Simulation summary

ordered Pd5Zn0.5Cd0.5 (C2/m, monoclinic) | MACE-MPA-0 (machine-learned potential) | ΔEf -0.20 eV atom⁻¹
Li4Se3S (P3m1) | WC | computed Eg^dir 0.328 eV
SnGe5S2Te4 (Cm, monoclinic), [100] axis strained uniaxially by -2% | DFT-PBEsol (remark: doubtful: the cells may differ in a second way, such as a distortion that only some of them made, so their differences needn't come from the stated change) | lowest ω_opt(Γ) (< 0 if imaginary) 41.05 1/cm
Rb2K3AgO2Te (Pmm2), +3% biaxial strain in the (100) plane, other dimensions held | DFT-PBEsol | strain energy per atom 9.330 meV/atom | mean in-plane normal stress in the tension-positive convention 1.476 GPa